DFT results

Mn3Nb8O16 (space group Pmna), neutral O vacancy, O-rich | DFT-r2SCAN | E_form 5.4 eV
Li₃SiTe₃ (space group P3̄1m, no. 162) | r2SCAN+rVV10 | incompressibility 17 GPa
PbVO₃(OH) (space group P1̄, no. 2) | r2SCAN+rVV10 | net magnetic moment μ 0.0 μB per atom
CsHg₄ (space group I4/mmm, no. 139) | r2SCAN+rVV10 | V/N 32 Å³ per atom